First-principles data

1. (0001) face of wurtzite-structure ZnO after hydroxylation, carrying 5.6 OH bridges per nm², surface O atom (bonded to H and Zn, and to In of the adsorbate; donating an H bond to O; 0.6 Å above the adsorbate-free surface's top heavy atom; one of 2 alike) beside reacted InMe3 (split into C2H6In (on O) and CH3 (on Zn)), adsorbed at an areal density of 0.92/nm²: r²SCAN ΔSCF on r²SCAN+rVV10 geometries (remark: its lab check passed, but had no case like this; the slab has an unscreened polarization field; other products may be lower) final-state (screening) part of the O 1s shift (relative to the substrate's own line) 1.06 eV
2. α-quartz SiO2 (P3221), germanium substitutional on silicon paired with an oxygen vacancy defect, charge +2, atom: O with 1 Si at 1.68 Å and 1 Ge at 1.69 Å, 1.7 Å from the defect: r²SCAN ΔSCF (remark: such values missed their lab check) final-state (screening) part of the O 1s shift (relative to the perfect crystal) -0.66 eV
3. amorphous Al2O3 film on amorphous In3GaZn2O8, O atom (bonded to 1 Al at 1.76 Å, 1 Ga at 1.99 Å and 1 In at 2.26 Å; 2.7 Å from the defect's centre; 0.6 Å into the amorphous In3GaZn2O8 from the interface) at an O vacancy (charge 0; 2.8 Å into the amorphous In3GaZn2O8 from the interface) in a stack: PBEsol ΔSCF on HSE06 geometries (remark: atoms' shifts narrowly missed their lab check; one small model of the interface; includes a wider rearrangement of the stack) final-state (screening) part of the O 1s shift (relative to the same atom without the defect) -0.26 eV
4. SiO2 on (11-20) 4H-SiC, O atom (bonded to 2 Si at 1.62 to 1.64 Å with an angle of 132°; 4.3 Å from the defect's centre; 5.4 Å into the amorphous SiO2 from the interface) at an O vacancy (charge +2; 4.0 Å into the amorphous SiO2 from the interface) in a stack: PBEsol ΔSCF on HSE06 geometries (remark: atoms' shifts narrowly missed their lab check; one small model of the interface) final-state (screening) part of the O 1s shift (relative to the same atom without the defect) -0.05 eV
5. interface model of orthorhombic HfO2(100) on a-SiO2, O atom (bonded to 2 Si at 1.58 to 1.82 Å with an angle of 89°; 2.4 Å from the defect's centre; 2.3 Å into the amorphous SiO2 from the interface) at interstitial O (charge -2; 4.1 Å into the amorphous SiO2 from the interface) in a stack: PBEsol ΔSCF on HSE06 geometries (remark: atoms' shifts narrowly missed their lab check; one small model of the interface; atoms move off their sites) final-state (screening) part of the O 1s shift (relative to the same atom without the defect) -0.54 eV
6. Al2O3/Al0.25Ga0.75N(0001), O atom (bonded to 3 Ga at 1.92 to 2.23 Å and 1 Al at 1.94 Å; 0.1 Å from the defect's centre; 1.4 Å into the Al0.25Ga0.75N from the interface at the Ga face (0001) of Al0.25Ga0.75N) at an N vacancy (charge +3; 1.5 Å into the Al0.25Ga0.75N from the interface at the Ga face (0001) of Al0.25Ga0.75N) in a stack: PBEsol ΔSCF on HSE06 geometries (remark: atoms' shifts narrowly missed their lab check; one small model of the interface; the glass has partly ordered; includes a wider rearrangement of the stack; atoms move off their sites; includes this model's interface dipole) final-state (screening) part of the O 1s shift (relative to the mean line inside the amorphous Al2O3 without the defect) -1.19 eV
7. amorphous Al2O3 on amorphous InGaZnO4, O atom (bonded to 2 Al at 1.70 to 1.77 Å with an angle of 133°; 2.2 Å from the defect's centre; 2.2 Å into the amorphous Al2O3 from the interface) at an O vacancy (charge 0; 0.4 Å into the amorphous Al2O3 from the interface) in a stack: PBEsol ΔSCF on HSE06 geometries (remark: atoms' shifts narrowly missed their lab check; one small model of the interface; includes a wider rearrangement of the stack) final-state (screening) part of the O 1s shift (relative to the same atom without the defect) -0.33 eV